DFT results

Crystal, Case, Functional, Remark, C_Q(¹⁷O) [MHz]
amorphous 1:3:2 indium-gallium-zinc oxide, "O atom (bonded to 1 In, 1 Ga and 2 Zn at 1.91 to 2.20 Å), defect-free, quenched sample 7", r2SCAN with semicore states, such values missed their lab check; a learned potential made the glass, -3.10
amorphous 2:1:1 indium-gallium-zinc oxide, "O atom (bonded to 1 In and 2 Ga at 1.83 to 2.12 Å), defect-free, quenched sample 4", LAK on r2SCAN geometries, such values missed their lab check; a learned potential made the glass, 3.79